Simulation summary

1. BCdLiSe3 (Cc): r²SCAN+rVV10 magnetization M 0.00 Bohr magnetons per atom
2. CaZnGaSiP (P3m1): HSE06 calculated bandgap energy 0.49 eV